calcium-ferrite-type CaGa2O4 (space group Pnma), (101) surface / r²SCAN / γ_surf 1.37 J m-2
cubic Ba2Si3O6(TeO3)2 (space group P213), (110) surface plane / r²SCAN / γ_surf 0.73 J m-2
tetragonal Na2BiNi2V3O12 (space group I41/acd), (001) surface plane / r2SCAN+U (remark: may be polar) / γ_surf 1.11 J m-2
hexagonal ScW2C3 (space group P63/mmc), (0001) surface plane / r²SCAN / γ_surf 3.56 J m-2
tetragonal FeCo2Ni (space group P4/mmm), (111) surface plane / r²SCAN / γ_surf 2.40 J m-2
MgZn7O8 (space group F-43m), (211) surface / r²SCAN / γ_surf 1.56 J m-2
tetragonal Sm3Ni2B2N3 (space group I4/mmm), (112) surface plane, NM calculation / r²SCAN / γ_surf 1.31 J m-2
cubic MoRuGe (space group F-43m), (110) surface plane / r²SCAN / γ_surf 2.44 J m-2
tetragonal MnTiN2 (space group I-42d), (102) surface plane / r²SCAN / γ_surf 2.00 J m-2
cubic B2O3 (diboron trioxide) (space group I213), (110) surface plane / r²SCAN / γ_surf 0.22 J m-2 [measured: B2O3 (phase not stated): mean surface energy = 0.096 J/m² (solid)]
FeSeS (space group Pmn21), (010) surface, no spin / r2SCAN+rVV10 / γ_surf 1.76 J m-2
cubic Y2NiZn (space group Fm-3m), (331) surface plane, NM calculation / r²SCAN / γ_surf 1.18 J m-2